DFT results

r2SCAN+rVV10//rev-vdW-DF2 gives SiH4 adsorbed on Si-terminated NiSi2(111) precovered with 15.6 Ni per nm² (1.15 nm² cell) (remark: the same calculation in rev-vdW-DF2 missed its lab check on clean surfaces; it binds differently on the clean surface) a ΔE_ads relative to the clean surface (positive = weaker adsorption) of -1.81 eV.
RPBE//rev-vdW-DF2 gives SiH3SiHSiH3 adsorbate on delta-Ni2Si(100) indexed with b < a < c, Ni termination, precovered with CH2CHCH2 at 2.9 nm⁻² (surface cell area 1.05 nm²) (remark: the same calculation in rev-vdW-DF2 missed its lab check on clean surfaces; the layer rearranges into a higher form than its reference, and a lower one may exist; an adsorbate has partly split; an adsorbed state may be short-lived; a bond is so stretched that an adsorbate may be little more than its pieces) a ΔE_ads relative to the clean surface (positive = weaker adsorption) of 2.46 eV.